First-principles data

* SnVS3Se (space group Pm): PBEsol+DMFT highest long-lived on-site d-electron moment in the paramagnetic (PM) phase 0.911 μB, largest instantaneous d-shell moment m_inst 1.931 μB, quasiparticle mass enhancement 1.764
* Fe₃Pt₁₂Al (space group #123), (001) biaxial strain, ε = +1.5%: PBEsol+DMFT highest long-lived on-site d-electron moment in the paramagnetic (PM) phase 2.885 μB, largest instantaneous d-shell moment m_inst 3.025 μB
* Co5WSi4 (space group P4/mmm): PBEsol+DMFT highest long-lived on-site d-electron moment in the paramagnetic (PM) phase 0.301 μB, largest instantaneous d-shell moment m_inst 1.378 μB, quasiparticle mass enhancement 1.450
* Nb₂Re₂S₅Te₃ (space group #156), (0001) biaxial strain, ε = -2%: PBEsol+DMFT highest long-lived on-site d-electron moment in the paramagnetic (PM) phase 0.210 μB, largest instantaneous d-shell moment m_inst 1.692 μB, quasiparticle mass enhancement 1.065
* Cu₄CoSn₂S₇ (space group #5): PBEsol+DMFT (remark: not the ground state) highest long-lived on-site d-electron moment in the paramagnetic (PM) phase 2.824 μB, largest instantaneous d-shell moment m_inst 2.871 μB
* Mg₆Co₂Ag (space group #164): PBEsol+DMFT highest long-lived on-site d-electron moment in the paramagnetic (PM) phase 0.614 μB, largest instantaneous d-shell moment m_inst 1.404 μB, quasiparticle mass enhancement 1.854
* V₅Ge₃ (space group #193), (0001) biaxial strain, ε = -1.5%: PBEsol+DMFT highest long-lived on-site d-electron moment in the paramagnetic (PM) phase 0.548 μB, largest instantaneous d-shell moment m_inst 2.002 μB, quasiparticle mass enhancement 1.514
* Fe₇Co (space group #225): PBEsol+DMFT highest long-lived on-site d-electron moment in the paramagnetic (PM) phase 1.644 μB, largest instantaneous d-shell moment m_inst 2.342 μB, quasiparticle mass enhancement 3.754
* Nb₆Re (space group #148): PBEsol+DMFT highest long-lived on-site d-electron moment in the paramagnetic (PM) phase 0.074 μB, largest instantaneous d-shell moment m_inst 1.730 μB, quasiparticle mass enhancement 1.090
* VAu2 (space group Cmcm): PBEsol+DMFT highest long-lived on-site d-electron moment in the paramagnetic (PM) phase 2.306 μB, largest instantaneous d-shell moment m_inst 2.783 μB
* MnS₂ (manganese disulphide) (space group #186), (0001) biaxial strain, ε = -2.4%: PBEsol+DMFT highest long-lived on-site d-electron moment in the paramagnetic (PM) phase 2.704 μB, largest instantaneous d-shell moment m_inst 3.023 μB
* Y₂CoNi₄Si₃ (space group #115), uniaxial strain ε = +2% along [100]: PBEsol+DMFT highest long-lived on-site d-electron moment in the paramagnetic (PM) phase 1.250 μB, largest instantaneous d-shell moment m_inst 1.722 μB, quasiparticle mass enhancement 2.763
* Mo₃Cu (space group #223): PBEsol+DMFT highest long-lived on-site d-electron moment in the paramagnetic (PM) phase 0.129 μB, largest instantaneous d-shell moment m_inst 1.771 μB, quasiparticle mass enhancement 1.118
* TiRu₆Ge₆ (space group #191), in the TiCo₆Ge₆ lattice: PBEsol+DMFT highest long-lived on-site d-electron moment in the paramagnetic (PM) phase 0.570 μB, largest instantaneous d-shell moment m_inst 1.666 μB, quasiparticle mass enhancement 1.395
* KMn2Cl7 (space group Cmmm): PBEsol+DMFT (remark: not the ground state) highest long-lived on-site d-electron moment in the paramagnetic (PM) phase 4.077 μB, largest instantaneous d-shell moment m_inst 4.171 μB
* Na₂MnSnS₄ (space group #82): PBEsol+DMFT highest long-lived on-site d-electron moment in the paramagnetic (PM) phase 4.709 μB, largest instantaneous d-shell moment m_inst 4.740 μB
* Mn₃IrRhSe₈ (space group #8), at p = 4 GPa: PBEsol+DMFT (remark: not the ground state) highest long-lived on-site d-electron moment in the paramagnetic (PM) phase 3.578 μB, largest instantaneous d-shell moment m_inst 3.741 μB
* ZrV₂N (space group #129): PBEsol+DMFT highest long-lived on-site d-electron moment in the paramagnetic (PM) phase 0.402 μB, largest instantaneous d-shell moment m_inst 1.927 μB, quasiparticle mass enhancement 1.342
* Co₂AlGe (space group #225): PBEsol+DMFT highest long-lived on-site d-electron moment in the paramagnetic (PM) phase 0.332 μB, largest instantaneous d-shell moment m_inst 1.342 μB, quasiparticle mass enhancement 1.649
* Ti₂MnIr₂CoAl₂ (space group #115): PBEsol+DMFT highest long-lived on-site d-electron moment in the paramagnetic (PM) phase 0.394 μB, largest instantaneous d-shell moment m_inst 1.863 μB, quasiparticle mass enhancement 1.500
* CrNi3 (space group P63/mmc): PBEsol+DMFT (remark: not the ground state) highest long-lived on-site d-electron moment in the paramagnetic (PM) phase 2.105 μB, largest instantaneous d-shell moment m_inst 2.832 μB
* Hf₂FeGe (space group #63): PBEsol+DMFT highest long-lived on-site d-electron moment in the paramagnetic (PM) phase 0.390 μB, largest instantaneous d-shell moment m_inst 1.751 μB, quasiparticle mass enhancement 1.389
* TiB₂ (titanium diboride) (space group #191), in the InB₂ lattice: PBEsol+DMFT highest long-lived on-site d-electron moment in the paramagnetic (PM) phase 0.041 μB, largest instantaneous d-shell moment m_inst 1.575 μB, quasiparticle mass enhancement 1.177
* RuIrCo (space group #156): PBEsol+DMFT highest long-lived on-site d-electron moment in the paramagnetic (PM) phase 0.640 μB, largest instantaneous d-shell moment m_inst 1.603 μB, quasiparticle mass enhancement 1.710
* FeS2I (space group C2/m), +3% biaxial strain in the (001) plane: PBEsol+DMFT highest long-lived on-site d-electron moment in the paramagnetic (PM) phase 0.679 μB, largest instantaneous d-shell moment m_inst 1.708 μB, quasiparticle mass enhancement 1.679
* MnNi5 (space group P-62m), -2.25% biaxial strain in the (0001) plane, other dimensions held: PBEsol+DMFT highest long-lived on-site d-electron moment in the paramagnetic (PM) phase 3.188 μB, largest instantaneous d-shell moment m_inst 3.431 μB
* CrCo₃ (space group #47): PBEsol+DMFT highest long-lived on-site d-electron moment in the paramagnetic (PM) phase 0.546 μB, largest instantaneous d-shell moment m_inst 2.050 μB, quasiparticle mass enhancement 1.671
* TaPd7 (space group C2/m): PBEsol+DMFT highest long-lived on-site d-electron moment in the paramagnetic (PM) phase 0.029 μB, largest instantaneous d-shell moment m_inst 0.740 μB, quasiparticle mass enhancement 1.042
* CsCr₅Se₈ (space group #12): PBEsol+DMFT highest long-lived on-site d-electron moment in the paramagnetic (PM) phase 3.213 μB, largest instantaneous d-shell moment m_inst 3.422 μB
* V6IrCo (space group I4/mmm): PBEsol+DMFT highest long-lived on-site d-electron moment in the paramagnetic (PM) phase 0.528 μB, largest instantaneous d-shell moment m_inst 1.887 μB, quasiparticle mass enhancement 1.429
* MnRu₂Zn (space group #166): PBEsol+DMFT highest long-lived on-site d-electron moment in the paramagnetic (PM) phase 2.853 μB, largest instantaneous d-shell moment m_inst 3.185 μB
* PtNi₆Au (space group #123), (001) biaxial strain, ε = -0.75%: PBEsol+DMFT highest long-lived on-site d-electron moment in the paramagnetic (PM) phase 0.373 μB, largest instantaneous d-shell moment m_inst 1.047 μB, quasiparticle mass enhancement 2.212